Task: estimate the rVV10 result for Br substituting for Te (next to 1 Ti and 2 Zr) in HfZr2TiTe8 (P2/m) (1 in 16).
Answer: density of states within about 0.4 eV of the Fermi level 0.450 states/eV per atom

Q: What does PET-MAD-S 1.6 (machine-learned potential) give for Sn3CdSe4 (No. 123)?
A: The volume is 26.3 Å³/atom.

Q: What does SOGGA give for neutral V(Zn) in Al3ZnY2 (No. 69) (36-atom cell, from the pure elements) (remark: doubtful: it includes the strain energy of another functional's geometry)?
A: The defect formation energy is 1.86 eV.

Q: What does PBEsol give for neutral Ge(i) in Au4GeBi2 (No. 11) (28-atom cell)?
A: The density of states within about 0.4 eV of the Fermi level is 0.384 states/eV per atom.